Calculated properties

Within r²SCAN, monoclinic TiMgSrO4 in P2/c is found to have a volume per atom of 13 A^3/atom.

Within r²SCAN+rVV10, orthorhombic CaNa2Se2 in Pbcn is found to have a volume per atom of 28 A^3/atom.